{"formula": "IrCoCu2Al4 intermetallic", "sg": "Cmm2", "case": "neutral aluminum monovacancy (site 3 of 3), 32-atom host supercell", "xc": "DFT-PBEsol", "average nearest-neighbor outward relaxation at the defect site [Å]": -0.030, "maximum host-atom displacement [Å]": 0.097}
{"formula": "NiAgIn4 intermetallic", "sg": "I422", "xc": "DFT-PBE", "DOS within ~0.2 eV of E_F [states/eV per atom]": 0.481}